crystal, symmetry, case, functional, remark, result
Ga5CuS8, "P-42m, No. 111", at a temperature of 600 K, DFT-r2SCAN, -, phonon frequency at which cumulative κ_lat reaches 50% of the total 41 cm^-1; phonon frequency at which cumulative κ_lat reaches 90% of the total 101 cm^-1
Al3O4F, "Cc, No. 9", at a temperature of 600 K, DFT-r2SCAN, -, a-axis lattice thermal conductivity of a single 100 nm grain 4.6 W/m-K; intragrain lattice thermal conductivity along b for a grain size of 100 nm 5.8 W/m-K; κ_L along c in a single 100 nm grain 5.8 W/m-K
Li2C6H4O8S2·2H2O, P-1, -, DFT-HSE06, -, high-frequency dielectric constant ε_∞ 2.58; RI 1.61; optical anisotropy Δn 0.231; reflectivity below the band gap 0.054; α_el 22.1 Å³ per formula unit
La2N2S, "C2/c, No. 15", -, DFT-r2SCAN, -, rms vibrational amplitude of lanthanum along a single axis at T = 0 K 0.034 Å; rms vibrational amplitude of nitrogen along a single axis at T = 0 K 0.059 Å; rms vibrational amplitude of sulfur along a single axis at T = 0 K 0.051 Å
Ga2BaTe2S2, "Cccm, No. 66", -, r2SCAN+rVV10, -, rms vibrational amplitude of Te in the a direction at 298 K 0.109 Å; r.m.s. amplitude of vibration of tellurium parallel to the b axis at 298 K 0.146 Å; square root of the c-axis mean-square displacement (MSD) of Te at 298 K 0.107 Å; rms vibrational amplitude of S in the a direction at 298 K 0.114 Å; r.m.s. amplitude of vibration of sulfur parallel to the b axis at 298 K 0.120 Å; square root of the c-axis mean-square displacement (MSD) of S at 298 K 0.131 Å
MgAgF6, "P-1, No. 2", at a temperature of 300 K, DFT-r2SCAN, -, ω at 50% κ_ph accumulation (100 nm grains) 72 cm^-1; ω at 90% κ_ph accumulation (100 nm grains) 220 cm^-1
InCuSrS3, "P2_1/m, No. 11", -, r2SCAN+SOC, "The undoped crystal's own electrons and holes change the coefficient by 10 μV/K or more up to 10¹⁸ per cm³ at 900 K, and the second set's often at heavier doping and lower temperature too. Those values hang on the gap, and on giving electrons and holes the same relaxation time. r2SCAN usually makes a gap too narrow. HSE06 gives these bands a gap of 1.67 eV", intrinsic carrier density at 600 K 7.9e+15 cm⁻³; intrinsic carrier density at 900 K 4.1e+17 cm⁻³
orthorhombic lanthanum disulphide, -, -, DFT-r2SCAN, -, shortest S–S distance 2.10 Å; d_NN(La–S) 2.91 Å
ZnCr2O4, Fd-3m, at 600 K, r2SCAN+U, -, size of cubic forces relative to harmonic forces in per cent for classical thermal motion 22; Γ_4ph as a percentage of Γ_total for heat-carrying phonons 11; tunnelling contribution as a percentage of thermal conductivity 3
AgNH3Br, "P2_1/m, No. 11", -, r2SCAN and r2SCAN+rVV10, -, static dielectric constant 7
double perovskite strontium copper tellurate, -, -, DFT-r2SCAN, -, F_vib(50 K) 58 meV/atom; F_vib(100 K) 57 meV/atom; F_vib(200 K) 45 meV/atom; F_vib(298 K) 26 meV/atom; F_vib(600 K) -71 meV/atom; F_vib(1000 K) -256 meV/atom
InCo2Zr2, "P4/mbm, No. 127", -, DFT-r2SCAN, -, rms vibrational amplitude of zirconium along a single axis at T = 0 K 0.037 Å; rms vibrational amplitude of cobalt along a single axis at T = 0 K 0.043 Å; rms vibrational amplitude of indium along a single axis at T = 0 K 0.037 Å